DFT results

| formula | space group | functional | mean electron mass [m_e] |
|---|---|---|---|
| BeAu2SiS4 | I-4 | EV93 | 0.24 |
| AgAcOS | P4/nmm, #129 | r²SCAN | 0.28 |